First-principles data

harmonic transition-state theory on r2SCAN+rVV10//rev-vdW-DF2 run on the reaction Mo(CH3C(CH2)(CH3)N)((CH3)3CN)(N(CH3)2)2* → Mo((CH3)3CN)(N(CH3)2)2* + CH3C(CH2)(CH3)N* on Si-terminated tetragonal MoSi2(112) (remark: the same calculation in rev-vdW-DF2 missed its lab check on barriers; the surface itself rearranges; the barrier may be far too high, as the path may not begin at the reactant's lowest pose) finished: log10 of the reverse reaction rate per site in s⁻¹ at unit coverages and 300 °C = -17.4
harmonic transition-state theory on optB88-vdW//rev-vdW-DF2 run on dissociation of adsorbed CHC into adsorbed C2 and H on O-precovered Mo(110) (14.3 O atoms per nm²), A = 1.12 nm² (remark: the same calculation in rev-vdW-DF2 missed its lab check on clean surfaces' barriers; the surface itself rearranges; the layer rearranges into a higher form than its reference, and a lower one may exist; an adsorbed atom has sunk below the surface; the search may have missed a lower arrangement of the layer; no saddle, and the path may rise further) finished: log10 of the reverse reaction rate per site in s⁻¹ at unit coverages and 300 °C = -1.5
harmonic transition-state theory on optB88-vdW//rev-vdW-DF2 run on reaction Ru(acac)* + O* → Ru* + CH3C(O)2CHC(CH3)O* on Ru(10-11), acac: acetylacetonate (remark: the same calculation in rev-vdW-DF2 missed its lab check on barriers; the saddle is only one stage's, and another may be higher; the barrier may be too low, as DFT didn't follow the whole path; DFT didn't follow the whole path; the saddle is mainly another motion than the bond's breaking) finished: log10 of the reverse reaction rate per site in s⁻¹ at unit coverages and 300 °C = 3.3